crystal & symmetry & functional & result \\
\hline
La2CdIn5 & I4/mmm & r²SCAN+rVV10 & theoretical density 7.60 g/cc; formation energy with respect to competing phases 23 meV/atom; E_coh per atom 3.43 eV/atom; DOS at E_F 0.48 per eV per atom \\
Cu2CdSiS4 & Pmn21 & r²SCAN's bands fitted to HSE06's (with spin-orbit coupling) & bandgap of the input band structure (HSE06 with SOC) 2.33 eV \\